Calculated properties

1. BaCaCu2Ag2 [P-3m1, trigonal]: DFT-HSE06 (remark: without LO-TO splitting) highest zone-center phonon 173 cm-1
2. ScAl2Si [I4/mmm, tetragonal]: DFT-HSE06 (remark: without LO-TO splitting) highest zone-center phonon 355 cm-1